First-principles data

Q: What does ωB97X-D3(BJ) give for gaseous Co(CO)(NO)(N2)⁻ (doublet, anion of: carbonyl(dinitrogen)(nitrosyl)cobalt)?
A: The R_Co–C is 1.759 Å, the center-to-ligand d$_{min}$(Co–N) is 1.717 Å, the largest Co–N separation between centre and ligand is 1.815 Å, the C-Co-N bond angle (min.) is 103 deg, the widest C–Co–N angle is 130 deg and the angle between two Co–N bonds is 127 deg.

Q: What does r2SCAN+rVV10 give for the reaction SnCl4(g) + H* → SnCl3* + HCl(g) (exchange with a surface group; the two bonds swap partners) at a surface Si atom at a step's edge on hydrogen-covered silicon (001)-2×1 surface containing nonrebonded SB steps (surface supercell of 4.73 nm²)?
A: The product-state bond length of the newly formed Sn–Si bond is 2.63 Å.

Q: What does r2SCAN give for an O atom (bonded to 2 In and 1 Zn; 3.10 Å from the defect) at an O vacancy holding two H (charge 0; as two H on metals; the missing O was bonded to 3 In and 1 Ga; nearest metals Ga at 1.9 Å, In at 2.3 Å, In at 2.4 Å, In at 2.8 Å and In at 3.6 Å) in reduced-density amorphous InGaZnO$_4$ (ρ = 5.53 g cm⁻³) (remark: not checked against measurements; a learned potential made the glass; includes a lasting rearrangement of the glass; with the core hole its sign may differ)?
A: The initial-state ΔBE(O 1s) vs. the O mean in the defect-free film is -0.27 eV and the O 1s BE shift (initial state only, same atom, defective minus pristine) is -0.01 eV.

Q: What does a collision-limit estimate on ωB97M(2)//PBE0-D3(BJ) with Lindemann falloff give for the gas-phase reaction RuOF → RuF + O (remark: not checked against measurements; a ground state's spin is unsure; spin-orbit coupling is treated only roughly)?
A: The log10(k$_{max}$ / s⁻¹) at 300 °C in 100 Pa N$_2$, with k$_{max}$ an upper bound on the rate constant is -40.9.

Task: estimate the r2SCAN result for interstitial O in amorphous In-Ga-Zn oxide (In:Ga:Zn = 5:1:6) (mean over sites) (remark: a learned potential made the glass; not checked against measurements, and a related check on crystals missed; the RPA puts such levels lower in energy).
Answer: (-2/0) transition level below the conduction band 0.54 eV

Task: estimate the CCSD(T)//ωB97X-D3(BJ) result for the dissociative attachment process e + SnH$_3$Br → Br + SnH$_3$⁻ in the gas phase (remark: not checked against measurements).
Answer: 0 K thermochemical threshold energy 1.49 eV

Task: estimate the rev-vdW-DF2//r2SCAN+rVV10 result for the etch reaction Co(s) + 3 CO(g) → Co(CO)3(g) of solid Co [P63/mmc] (remark: only r2SCAN+rVV10 has a lab check's verdict).
Answer: overall reaction energy per atom removed -0.65 eV

Q: What does HSE06-D3(BJ)//r2SCAN+rVV10 give for the reaction Co* + Cl* + Hacac(g) → Co(acac)* + HCl(g) at a top Co atom (originally bonded to 5 Cl) on CoCl$_2$(10$\bar{1}$4) (cell area 1.49 nm²) (remark: not checked against measurements)?
A: The ΔE$_{rxn}$ for the ligand-uptake step is 0.31 eV.

Q: What does transition-state theory on optB88-vdW//r2SCAN+rVV10 give for (cyclopentadienyl)tris(dimethylamido)hafnium adsorbed on a full inhibitor layer of 1-hexyne (bound by BuCCH → C6H9* + ½ H2; 6.3 per nm²) on Ru (0001), bare (1.57 nm² periodic slab, gas held at 10 Pa) (remark: not checked against measurements; with estimated vibrations)?
A: The log₁₀ of the equilibrium fractional surface coverage of the undissociated molecule at 250 °C, reactions excluded is -8.4.

Task: estimate the r2SCAN+rVV10 result for an O atom (bonded to C, and to Hf of the surface) of intact adsorbed benzaldehyde on hydroxylated ($\bar{1}$11) surface of monoclinic HfO$_2$ with 2.3 terminal and 2.3 bridging OH groups per nm² (coverage 0.76 × 10¹⁴ cm⁻²).
Answer: d(O–C) 1.23 Å, adsorbate–substrate bond distance d(O–Hf) 2.28 Å and height above the topmost non-hydrogen atom of the adsorbate-free surface 0.6 Å

Q: What does r2SCAN on r2SCAN+rVV10 geometries give for an F atom (bonded to Si) of intact adsorbed SiF2 on amorphous SiO$_2$ surface at a coverage of 4.1 OH per nm² (coverage 0.69 × 10¹⁴ cm⁻²) (remark: one small patch, and a learned potential made the glass; the surface is metastable, as it has a lower form; at best metastable, as a reacted form is lower)?
A: The atoms-in-molecules (AIM) charge on F in the ground state is -0.87 e, the net Bader charge of the core-ionized fluorine atom, core-hole charge included is -0.04 e and the number of electrons gained by the adsorbate on core-hole formation from Bader analysis, which overestimates the charge transfer is 0.09.

Task: estimate the r2SCAN on r2SCAN+rVV10 geometries result for the reaction Si-O + NH3 → Si-NH2 + H-O of one molecule with one Si-O bond in amorphous SiO2 with one OH group to six Si (modelled as Si36O75H6) (at one 1.62 Å bond picked as typical, with the attacked Si bonded to 4 O, and the leaving O to 2 Si at an angle of 137° to the bond) (remark: the same calculation in r2SCAN+rVV10 missed its lab check on reaction energies; the glass is a bond-switching model).
Answer: net reaction energy E$_{rxn}$ (reference: molecule in vacuum and empty glass matrix, negative values favorable) 0.90 eV